First-principles data

According to PET-OMAD-S (machine-learned potential), Al1 Cu1 In4 Te8 (No. 111) (remark: without LO-TO splitting) has a highest optical phonon frequency at Γ of 311 cm^-1.

According to r2SCAN, Be1 Cd1 P4 Pb2 (No. 82) (remark: without LO-TO splitting) has a highest optical phonon frequency at Γ of 529 cm^-1.